DFT results

Calculations on the reaction [C5H7O2]* + Ru(chd)(CO)3 → [C5H7O2]Ru(chd)(CO)2* + CO (Ru(chd)(CO)3 = tricarbonyl(1,3-cyclohexadiene)ruthenium) at a full inhibitor layer of acetylacetone (enol) (bound by Hacac + NH2* → C5H7O2* + NH3; 3.4 per nm²), less one molecule per cell, on a-Si3N4 with an areal density of 4.3 per nm² for NH2 and 4.3 per nm² for NH (surface cell area 1.16 nm²) with ωB97M-V//r2SCAN+rVV10 (remark: not checked against measurements; a lower path may exist; from a constrained structure, not a true saddle; its edge-sharing tetrahedra may be unusually reactive; one patch of a glass that a learned potential made; the slab has a lower form) yield a transition-state energy (relative to the separated reactants) of 1.06 eV and an activation barrier (from the adsorbed state) of 1.92 eV. Calculations on the reaction Hf(OtBu)4 → Hf(OtBu)3* + OtBu* (Hf(OtBu)4 = tetrakis(tert-butoxo)hafnium) at a full inhibitor layer of butanethiol (bound by BuSH → C4H9S* + ½ H2; 5.7 per nm²) on clean ruthenium (0001) surface (surface cell area 1.57 nm²) with rev-vdW-DF2//r2SCAN+rVV10 (remark: not checked against measurements; a surface atom is drawn up, over an unknown barrier; from a constrained structure, not a true saddle) yield a transition-state energy (relative to the separated reactants) of 9.19 eV, an activation barrier (from the adsorbed state) of 9.84 eV and a shift of the transition-state energy by the inhibitor (inhibited less uninhibited surface, each at its best site) of 10.85 eV.